Crystal, Space group, Case, Method, Calculated largest energy gap near the Fermi level [eV], Calculated gap between the highest occupied and lowest unoccupied levels [eV]
InGa4P4As, Cm, "Zn_Ga defect (site 3 of 4), substitution level 1/12", SOGGA11, 1.072, 0.000